Calculated properties

At the hybrid DFT (HSE06) level, H_i close to the Ge(111)–GeO2 boundary (1.2 Å deep in the amorphous GeO2 measured from interface #1, number of O bonds 1 for charge +1 e and 1 for charge -1 e) (remark: one site in one model; a metastable level; the H stays a proton, with its electrons on the stack's own atoms; this method missed its lab check; includes rebonding) shows a vertical transition level relative to the Ge valence band maximum, q = 0 → +1 of -0.05 eV, a reorganization energy in the final charge state, q = 0 → +1 of 0.71 eV and a configuration coordinate displacement ΔQ for the +1/0 transition of 6.7 amu^½ Å.